Task: estimate the DFT (r2SCAN) result for CrPt₂Cd (P4/mmm) (on the lattice of CrPt2Ag).
Answer: incompressibility 199 GPa

Q: What does MEAM (force field) give for MnNi₅ (Cmmm)?
A: The incompressibility is 181 GPa.

Task: estimate the DFT (r2SCAN) result for Ag₄Al (R3̄m).
Answer: incompressibility 104 GPa

Task: estimate the hybrid DFT (HSE06) result for LaNiO₆I (P312).
Answer: incompressibility 135 GPa

Task: estimate the DFT (PBEsol) result for SrIrRu (Imma).
Answer: incompressibility 151 GPa

Q: What does hybrid DFT (HSE06) give for Ni₃Au₂Ga₂ (R3̄m)?
A: The incompressibility is 139 GPa.

Task: estimate the DFT (r2SCAN) result for Cu₂MnSiS₃Se (Cm).
Answer: incompressibility 79 GPa

Q: What does DFT (PBEsol) give for zinc fluorogermanate (P3̄1c)?
A: The incompressibility is 42 GPa.

Task: estimate the DFT (PBEsol) result for LaAuO3 (Pm-3m).
Answer: incompressibility 170 GPa

Task: estimate the SevenNet-l3i5+D3(BJ) (machine-learned potential) result for LuScH₂Br₄ (P6̄2m).
Answer: incompressibility 37 GPa

Task: estimate the DFT (PBEsol) result for NiW₃ (Fm3̄m).
Answer: incompressibility 289 GPa

Task: estimate the SevenNet-0 (machine-learned potential) result for Sr5Cd (P4/mmm).
Answer: incompressibility 15 GPa